As_Ge on the film side of the a-Ti0.62(Si,Ge)0.38/Si0.5Ge0.5 interface (site 7, coordinated by 8 Ti and 1 Si, sample 1) / HSE06 + spin-orbit coupling / segregation energy from the bulk -1.49 eV / shift of the electron barrier 0.01 eV
B_Ge on the film side of the a-Ti0.50(Si,Ge)0.50/Si0.5Ge0.5 interface (site 11, coordinated by 6 Ti and 2 Si, sample 10) / HSE06 + spin-orbit coupling / segregation energy from the bulk -0.78 eV / shift of the electron barrier -0.05 eV
Se_Si defect coordinated to 2 Ge and 2 Si at site 2 in plane 4 of Si0.5Ge0.5/a-Ti0.50(Si,Ge)0.50 junction sample 13 / r2SCAN (VASP, unrelaxed, k points: 4) / segregation energy from the bulk -1.03 eV / shift of the electron barrier -0.630 eV
P substituting for Si in atomic layer 1 (site 1, coordinated by 1 Ti, 1 Ge and 2 Si) in sample 3 of an amorphous Ti0.50(Si,Ge)0.50 contact on Si0.5Ge0.5 / r2SCAN (VASP, unrelaxed, cells: 4, k points: 2) / segregation energy from the bulk -1.14 eV / shift of the electron barrier -0.150 eV
B-on-Si defect in atomic layer 3 (site 4, next to 4 Si atoms) of the Si/amorphous Ti0.50Si0.50 junction, sample 14 / r2SCAN (VASP, unrelaxed, k points: 2) / segregation energy from the bulk -0.62 eV / shift of the electron barrier 0.331 eV
wide sample 1 of the contact of amorphous Ti0.50Si0.50 on silicon with Si replaced by Se at plane 5, site 8 (4 Si neighbours) / r2SCAN (our DFT code, on VASP's structure) / segregation energy from the bulk -0.22 eV / shift of the electron barrier -0.309 eV
C for Si in the film (site 12, with 8 Ti and 1 Si as neighbours) at a contact of amorphous Ti0.50Si0.50 on Si, sample 18 / r2SCAN (our DFT code, on VASP's structure, smearing ev: 0.3) / segregation energy from the bulk 0.09 eV / shift of the electron barrier 0.03 eV
Sb for Si in plane 4 (site 1, with 4 Si as neighbours) at a contact of amorphous Pt0.50Si0.50 on Si, sample 1 / r2SCAN (our DFT code, on VASP's structure, k points: 4, spin orbit: False) / segregation energy from the bulk -0.64 eV / shift of the electron barrier -1.05 eV
As-on-Si defect in atomic layer 1 (site 1, next to 4 Si atoms) of the Si/amorphous Pt0.50Si0.50 junction, sample 1 / HSE06 (VASP, unrelaxed) / segregation energy from the bulk -0.82 eV / shift of the electron barrier -0.425 eV
P_Si in the film at the a-Ti0.50Si0.50/Si interface (wide sample 5, site 19, coordination: 7 Ti, 2 Si) / r2SCAN (our DFT code, unrelaxed, k points: 3) / segregation energy from the bulk -0.75 eV / shift of the electron barrier 0.003 eV
S_Si defect coordinated to 2 Ge and 2 Si at site 1 in plane 1 of Si0.5Ge0.5/a-Ti0.50(Si,Ge)0.50 junction sample 11 / HSE06 + spin-orbit coupling / segregation energy from the bulk -1.58 eV / shift of the electron barrier -0.110 eV
Ga_Si defect coordinated to 2 Ge and 2 Si at site 1 in plane 3 of Si0.5Ge0.5/a-Ni0.50(Si,Ge)0.50 junction sample 1 / r2SCAN (our DFT code, on VASP's structure) / segregation energy from the bulk -0.18 eV / shift of the electron barrier 0.433 eV
In-for-Ge substitution in the amorphous layer of the Ti0.50(Si,Ge)0.50/Si0.5Ge0.5 junction (wide sample 4, site 11, local environment: 4 Ti, 2 Ge, 1 Si) / HSE06 (VASP, unrelaxed, spin orbit: False) / segregation energy from the bulk -0.94 eV / shift of the electron barrier 0.011 eV
Sb for Si in plane 5 (site 8, with 4 Si as neighbours) at a contact of amorphous Ti0.50Si0.50 on Si, wide sample 1 / r2SCAN (our DFT code, on VASP's structure, spin orbit: False) / segregation energy from the bulk -0.31 eV / shift of the electron barrier -0.320 eV
As_Si defect at film site 3 of Si/a-Y0.33Si0.67 interface sample 4 (coordination environment: 3 Y, 3 Si) / HSE06 + spin-orbit coupling / segregation energy from the bulk -1.35 eV / shift of the electron barrier 0.142 eV
Ga-on-Si defect in atomic layer 3 (site 4, next to 4 Si atoms) of the Si/amorphous Co0.50Si0.50 junction, sample 3 / HSE06 + spin-orbit coupling / segregation energy from the bulk -0.55 eV / shift of the electron barrier 0.600 eV